Q: What does r2SCAN molecular dynamics give for one impact of a neutral 50 eV Xe atom on m-HfO2(-111) fluorinated to 18.3 F atoms/nm² (incident along the normal, on a line that passes 1.14 Å from F 1.0 Å above the top and 1.30 Å from Hf 0.5 Å below the top, slab at 0 K, depths below the host's highest atom, negative above it) (remark: one trajectory, not a mean)?
A: The depth of the projectile (at 49.6 fs) is -0.72 Å, the depth of the projectile (at 53.7 fs) is -0.55 Å, the depth of the projectile (at 113.8 fs) is 0.01 Å, the depth of the projectile (at 221.5 fs) is -1.72 Å, the depth of the projectile (at 310.7 fs) is -3.62 Å and the depth of the projectile (at 370.5 fs) is -4.91 Å.

Q: What does r2SCAN molecular dynamics give for one impact of a neutral 25 eV Kr atom on rearranged form of amorphous SiO2 with F (incident along the normal, on a line that passes 0.56 Å from F 1.4 Å below the top and 0.92 Å from Si 2.3 Å below the top, slab at 0 K, depths below the host's highest atom, negative above it) (remark: the slab is thin for this impact; one trajectory, not a mean; a learned potential made the glass)?
A: The depth of the projectile (at 78.2 fs) is 1.73 Å, the depth of the projectile (at 144.3 fs) is 2.38 Å, the depth of the projectile (at 257.7 fs) is 1.12 Å, the depth of the projectile (at 350.1 fs) is -0.56 Å and the depth of the projectile (at 410.1 fs) is -1.70 Å.

Q: What does r2SCAN molecular dynamics give for one impact of a neutral 25 eV Ar atom on clean Si(100)-p(2×2) with buckled dimers (incident at 75° from the normal, on a line that passes 1.56 Å from Si at the top and 1.55 Å from Si 0.7 Å below the top, slab at 0 K, depths below the host's highest atom, negative above it) (remark: one trajectory, not a mean)?
A: The depth of the projectile (at 180.9 fs) is -3.94 Å.

Task: estimate the r2SCAN molecular dynamics result for one impact of a neutral 25 eV Br atom on reconstructed β-Si3N4(0001) surface, free of adsorbates (incident along the normal, on a line that passes 1.78 Å from N 0.8 Å below the top and 0.46 Å from Si 1.9 Å below the top, slab at 0 K, depths below the host's highest atom, negative above it) (remark: one trajectory, not a mean).
Answer: depth of the projectile (at 54.4 fs) 0.82 Å, depth of the projectile (at 95.7 fs) 0.65 Å, depth of the projectile (at 193.9 fs) -1.73 Å, depth of the projectile (at 309.4 fs) -3.02 Å, depth of the projectile (at 443.6 fs) -2.84 Å and depth of the projectile (at 575.5 fs) -0.66 Å

Q: What does r2SCAN molecular dynamics give for one impact of a neutral 75 eV Ar atom on uncovered W(110) substrate (incident along the normal, aimed at a point 0.1 Å from the middle of the widest gap between the top atoms, on a line that passes 1.57 Å from W at the top and 1.73 Å from W at the top, slab at 0 K, depths below the host's highest atom, negative above it) (remark: one trajectory, not a mean)?
A: The depth of the projectile (at 319.7 fs) is -4.38 Å.

Task: estimate the r2SCAN molecular dynamics result for one impact of a neutral 35 eV Ar atom on freestanding monolayer h-BN (incident along the normal, aimed at a point 0.1 Å from the middle of the widest gap between the top atoms, on a line that passes 1.35 Å from N at the top and 1.38 Å from B at the top, slab at 0 K, depths below the host's highest atom, negative above it) (remark: one trajectory, not a mean).
Answer: depth of the projectile (at 1 fs) -3.22 Å, depth of the projectile (at 6 fs) -2.57 Å, depth of the projectile (at 11.1 fs) -1.92 Å, depth of the projectile (at 16.6 fs) -1.28 Å, depth of the projectile (at 19.2 fs) -1.03 Å and depth of the projectile (at 26.3 fs) -0.58 Å

Task: estimate the r2SCAN molecular dynamics result for one impact of a neutral 25 eV Cl atom on uncovered Cu(111) substrate (incident along the normal, aimed at a point 0.1 Å from the highest Cu atom, on a line that passes 0.10 Å from Cu at the top and 1.36 Å from Cu 2.1 Å below the top, slab at 0 K, depths below the host's highest atom, negative above it) (remark: one trajectory, not a mean).
Answer: depth of the projectile (at 46.8 fs) -2.15 Å, depth of the projectile (at 64.2 fs) -2.75 Å, depth of the projectile (at 82.7 fs) -3.26 Å, depth of the projectile (at 103.6 fs) -3.72 Å and depth of the projectile (at 126.9 fs) -4.11 Å

Task: estimate the r2SCAN molecular dynamics result for one impact of a neutral 15 eV Ar atom on slab of Si0.5Ge0.5(100)-(2×1) with one Cl at each end of every surface dimer (incident along the normal, aimed at a point 0.1 Å from the highest Si atom, on a line that passes 0.64 Å from Cl 1.9 Å above the top and 0.10 Å from Si at the top, slab at 0 K, depths below the host's highest atom, negative above it) (remark: one trajectory, not a mean).
Answer: depth of the projectile (at 60 fs) -2.89 Å, depth of the projectile (at 98.3 fs) -2.83 Å, depth of the projectile (at 182.3 fs) -3.24 Å, depth of the projectile (at 266.3 fs) -3.81 Å, depth of the projectile (at 350.3 fs) -4.54 Å and depth of the projectile (at 434.3 fs) -5.30 Å